formula, system, theory, remark, zero-point correction to the activation energy of diffusion [eV]
one oxygen atom introduced into the amorphous W64B20N16 structure, averaged over the simulated samples, r2SCAN, "not checked against measurements; a most stable site has a host atom moved to another place, and a lower one may have been missed; an unconverged hop may be higher; a learned potential made the glass", -0.02